compound & system & functional & remark & result \\
\hline
α-quartz SiO2(10-10) with 7.6 vicinal silanols per nm² & surface O atom (bonded to H and Si, and to Al of the adsorbate; donating an H bond to O; level with the adsorbate-free surface's top heavy atom) beside intact adsorbed AlMe3, coverage 0.76 per nm² & r2SCAN ΔSCF on r2SCAN+rVV10 geometries & its lab check passed, but had no case like this & O 1s binding energy (referenced to the vacuum level of the adsorbate-free surface, calibrated to one measured line) 538.90 eV; O 1s core-level shift with respect to the substrate line 0.78 eV; initial-state term of ΔE$_{B}$(O 1s) relative to the substrate line 0.63 eV; final-state relaxation term in BE(O 1s) − BE(substrate O 1s) 0.15 eV \\
bare (111)-oriented gold surface & ordered monolayer of the carboxylic acid C12H24O2 (R-COOH → RCOO* + ½ H2, R = undecyl), 5.49 molecules per nm², 2 per cell & rev-vdW-DF2 & without the herringbone reconstruction & gauche defect count of the molecular tails 0 per cell; average number of bonds anchoring the adsorbate to the surface 2 per molecule; mean bond length between adsorbate O and surface Au 2.23 Å \\